DFT results

## La₂CaSe₄ [P2/m]
r2SCAN+rVV10 results
electron density of states mass: 0.72 m_e
effective density of conduction states at 300 K: 1.5e+19 per cm³
distance to the next conduction band: 1.25 eV
hole mass: 1.5 m_e
hole density of states mass: 2.6 m_e
effective density of valence states at 300 K: 1.1e+20 per cm³

## LiMgAsO4 [Pnma]
r²SCAN results
mean electron effective mass: 0.52 m_e

## CaMnCoAs2 [Cm]
HSE results
theoretical band gap: 0.00 eV

## BiCaNa [P6̄2m]
r2SCAN+rVV10 results
electron density of states mass: 0.10 m_e
effective density of conduction states at 300 K: 8.1e+17 per cm³
distance to the next conduction band: 0.60 eV
hole mass: 0.41 m_e
hole density of states mass: 0.70 m_e
effective density of valence states at 300 K: 1.5e+19 per cm³

## Rh₅Sr₂As₄ [Fmmm]
r²SCAN results
unscreened plasma energy of free electrons: 3.19 eV
least unscreened plasma energy over polarisations: 1.99 eV
lowest plasmon: 16.85 eV
plasmonic quality −ε1/ε2 at 633 nm: 0.03
sunlight absorbed by an opaque piece: 47 %
daylight through a 10 nm film: 35 %

## InZrCo₂ [Fm3̄m]
r²SCAN results
formation energy: -0.30 eV/atom

## Bi₂SnIn₆ [Amm2]
r2SCAN+rVV10 results
states at the Fermi level per eV per atom of its element (In 5s): 0.13
states at the Fermi level per eV per atom of its element (In 5p): 0.25
states at the Fermi level per eV per atom of its element (Sn 5s): 0.083
states at the Fermi level per eV per atom of its element (Sn 5p): 0.30
states at the Fermi level per eV per atom of its element (Bi 6s): 0.042
states at the Fermi level per eV per atom of its element (Bi 6p): 0.41

## Zn₆Au₃Pd [P2₁/m]
r²SCAN results
states at the Fermi level per eV per atom of its element (Pd 4d): 0.18
states at the Fermi level per eV per atom of its element (Au 5d): 0.062
states at the Fermi level per eV per atom of its element (Zn 3d): 0.006

## GaZnAuNb [Pmmm]
r²SCAN results
remark: metallic, and in good metals electrons carry most of the heat
bulk over shear modulus: 2.32
longitudinal sound speed: 4.66 km/s
transverse sound speed: 2.44 km/s
mean sound speed: 2.73 km/s
Debye temperature: 322 K
minimum lattice thermal conductivity: 0.84 W/(m K)

## Na6AmO6 [R-3]
r²SCAN results
sizes of spin moments (with spin-orbit coupling, Am): 3.02 μB

## CuPtHf [I4mm]
r²SCAN results
unscreened plasma energy of free electrons: 4.50 eV
least unscreened plasma energy over polarisations: 4.06 eV
lowest plasmon: 11.96 eV
interband onset: 0.67 eV
sunlight absorbed by an opaque piece: 54 %
daylight through a 10 nm film: 29 %

## IrNiBiO₆ [P4₂nm]
r²SCAN results
mean spins with what they induce (Ni): 1.95 μB
mean spins with what they induce (Ir): 1.69 μB

## Ga₂Ce₄O₄S₅ [P1]
r²SCAN results
magnetisation: 0.083 T
spin polarisation at Fermi level: 100 %

## AgCuBaSb₂ [P4/nmm]
r2SCAN+rVV10 results
electrons per atom (filled shells, Ba 5p): 6.0
band centre from the Fermi level (filled shells, Ba 5p): -13.53 eV
electrons per atom (filled shells, Cu 3d): 9.8
band centre from the Fermi level (filled shells, Cu 3d): -3.13 eV
electrons per atom (filled shells, Ag 4d): 9.9
band centre from the Fermi level (filled shells, Ag 4d): -4.73 eV

## Ti4Nb2Ge3N3 [C2/c]
r²SCAN results
states at the Fermi level per eV per atom of its element (Ti 3d): 0.81
states at the Fermi level per eV per atom of its element (Nb 4d): 0.67
states at the Fermi level per eV per atom of its element (Ge 4s): 0.025
states at the Fermi level per eV per atom of its element (Ge 4p): 0.24
states at the Fermi level per eV per atom of its element (N 2p): 0.068

## GdAuAl4Ge2 [R-3m]
r²SCAN results
mean Bader basin volume (Gd): 18.9 Å³
mean Bader basin volume (Au): 39.3 Å³
mean Bader basin volume (Al): 8.2 Å³
mean Bader basin volume (Ge): 34.2 Å³

## La3CuSnSe7 [P63]
r2SCAN+rVV10 shifted to the HSE06 gap results
refractive index at long wavelengths: 2.77
electronic permittivity: 7.67
refractive index at 589 nm: 3.06
birefringence at long wavelengths: 0.059
birefringence at 589 nm: 0.076
onset of direct absorption at 1 per μm: 2.51 eV

## BiLi₃S₃ [R3̄]
r²SCAN results
r2SCAN gap without the coupling: 2.80 eV

## BiAu₂Ba₂As [P6̄m2]
r2SCAN+rVV10 results
mean Bader basin volume (Ba): 27.2 Å³
mean Bader basin volume (Au): 29.7 Å³
mean Bader basin volume (Bi): 34.8 Å³
mean Bader basin volume (As): 30.0 Å³

## molybdenum iron boride [Immm]
r²SCAN results
remark: metallic, and in good metals electrons carry most of the heat
bulk over shear modulus: 1.53
longitudinal sound speed: 7.86 km/s
transverse sound speed: 4.64 km/s
mean sound speed: 5.14 km/s
Debye temperature: 702 K
minimum lattice thermal conductivity: 2.0 W/(m K)

## NiLa₂BaO₅ [Immm]
r2SCAN+U results
field gradient Vzz (Ba): 10.3 ×10²¹ V/m²
field gradient's asymmetry (Ba): 0.62
quadrupole coupling size (Ba): 58.9 MHz
highest NQR line (Ba): 31.3 MHz
field gradient Vzz (La): -12.3 ×10²¹ V/m²
field gradient's asymmetry (La): 0.39

## (NH₄)₂Nd₂(CO₃)(C₂O₄)₃·2H₂O [P1̄]
r2SCAN+rVV10 results
bulk modulus: 39 GPa

## LaYPt2Ga2 [P-3m1]
r²SCAN results
remark: metallic, and in good metals electrons carry most of the heat
bulk over shear modulus: 3.53
longitudinal sound speed: 3.75 km/s
transverse sound speed: 1.70 km/s
mean sound speed: 1.92 km/s
Debye temperature: 206 K
minimum lattice thermal conductivity: 0.52 W/(m K)

## Sn₂CeCsCl₈ [P1̄]
r2SCAN+U results
electron mass (at 8° from [1−10]): 24 m_e